Nb2O5 (space group Pmmn) | LAK (remark: doubtful: it includes the strain energy of another functional's geometry) | energy relative to the I4/mmm structure: -168.5 meV/atom
beta-Hg$_2$MoO$_4$, +0.8% uniaxial deformation along [001] | PET-OMat-S+D3(BJ) (machine-learned potential) | volume: 18.2 Å³ per atom
defect chalcopyrite CdGa$_2$Se$_4$ | GGA-PBE | formation energy: -0.62 eV per atom
CGe (space group P$\bar{6}$m2, #187) | revPBE | mean Fermi velocity: 10.18 10⁵ m/s
LiNiH2 (space group P4/mmm), at 10 GPa | GGA-PBEsol | volume: 6.3 Å³ per atom
Zr4Ru2N (space group Fd-3m), at 4 GPa | GGA-PBEsol | calculated band gap: 0.00 eV
CaBaZr2O6 (space group Amm2) | LDA | formation energy: -3.75 eV per atom
ordered Zr$_{0.5}$Ti$_{0.5}$O$_2$ (space group P2$_1$/m, #11) | LDA (remark: doubtful: the cell's symmetry or starting geometry may have kept it from a lower structure) | mean electron effective mass: 1.19 electron masses